First-principles data

crystal; symmetry; system; method; remark; ΔE_sub [eV]
TaNbCo; Fmmm; Ir substituting for Co, 1 in 12; PET-OMat-S (machine-learned potential); -; -0.5
GaMgPd2Sr; #119; Al_Ga, substitution level 1/5; DFT-PBEsol; -; 0.0
AlCo3; #225; Cu_Co (next to 4 Al and 4 Co), substitution level 1/24; DFT-PBEsol; -; 0.4
chalcopyrite zinc silicon phosphide; #122; Br_P, substitution level 1/16; DFT-HSE06; doubtful: it includes the strain energy of another functional's geometry; 2.4
W3SnS7Se; P3m1; As substituting for S (site 7 of 7), 1 in 21; DFT-HSE06; doubtful: it includes the strain energy of another functional's geometry; 2.0
G-phase Al12Mn; -; Re_Mn, substitution level 1/4; optB88-vdW; doubtful: it includes the strain energy of another functional's geometry; -0.5
Ti3VO8; P2/m; S substituting for O (site 4 of 4), 1 in 32; DFT-r2SCAN; -; 4.2
Ca2Ir3PtSi4; #21; Ga_Si (site 2 of 3), substitution level 1/12; r2SCAN+SOC; doubtful: it includes the strain energy of another functional's geometry; 0.5
AgBi2S3F; P21/m; P substituting for S (6-fold site), 1 in 12; DFT (LDA); -; 1.4
barium disilicide; #191; Eu_Ba, substitution level 1/12; DFT-PBEsol; -; -0.1
RuAl2; Fddd; Fe substituting for Al, 1 in 32; PET-OMat-S (machine-learned potential); -; 1.6
In2AlTe4; I-42m; Bi substituting for In, 1 in 8; AM05; doubtful: it includes the strain energy of another functional's geometry; 0.6